First-principles data

Q: What does r2SCAN give for the (010) surface of Si3CSn2 in Cm (5.8 Å film)?
A: The WF is 4.93 eV.

Task: estimate the SOGGA result for the (110) facet of Ti-Cu compound Ti3Cu in No. 123 (thickness t = 8.1 Å).
Answer: WF 3.95 eV

Q: What does HSE06 give for the (100) facet of Pt-Au-Cu compound Pt2Au2Cu3 in No. 2 (thickness t = 8.1 Å)?
A: The WF is 4.89 eV.

Q: What does r2SCAN give for the (110) facet of titanium niobium silicide (TiNbSi4) in No. 22 (thickness t = 8.3 Å)?
A: The WF is 4.23 eV.